Computed values

| Formula | Symmetry | Theory | Cell volume per atom [Å^3/atom] |
|---|---|---|---|
| La4CoPd3 | Pmm2, #25 | r2SCAN | 25 |
| La2Pd5Si2 | P4/mmm, #123 | r2SCAN | 18 |
| Na2CeCdO4 | P2/m, #10 | r2SCAN | 14 |
| Mn2CuAu9 | P4/mmm, #123 | r2SCAN | 17 |
| Ca8Pd3Pt2 | Cmmm, #65 | r2SCAN | 26 |
| Ba2Mg2GeSi | P-6m2, #187 | r2SCAN | 31 |
| Ca2Ni3PtSi4 | P-4m2, #115 | r2SCAN | 15 |
| K3Er3ZrS8 | R-3m, #166 | r²SCAN+rVV10 | 26 |